Simulation summary

Crystal, Space group, Theory, B0 [GPa]
Ni2Ge (dinickel germanide), "P-62m, hexagonal", r²SCAN, 184
As2Ru2Y, "I4/mmm, tetragonal", r²SCAN, 147